Simulation summary

monoclinic ordered Cs0.5Rb0.5HS (space group Pm) by PET-OMat-S (machine-learned potential) (remark: without LO-TO splitting) → highest zone-center phonon 2599 cm-1